Computed values

formula, case, functional, remark, lowest unoccupied level of the slab's upper half (relative to vacuum) [eV]
rearranged NH2- and NH-terminated amorphous Si3N4 surface at an adsorbed HF coverage of 3.4 nm⁻², 1.16 nm² cell, r2SCAN+rVV10, "a rebuilt layer, which a real surface needn't reach; one patch of a glass that a learned potential made; the starting surface has a lower form", -0.85